[r²SCAN] FeBe₃ [P4/mmm] (remark: not the ground state): near-Fermi-level density of states (DOS, window half-width ≈ 0.4 eV) = 0.344 states/eV per atom, ω_max(Γ) of the simulation cell = 617.9 cm⁻¹, largest local spin magnetic moment μ_spin = 1.699 μ_B
[vdW-DF3-opt1] Zr₄W [P1̄]: near-Fermi-level density of states (DOS, window half-width ≈ 0.4 eV) = 1.272 states/eV per atom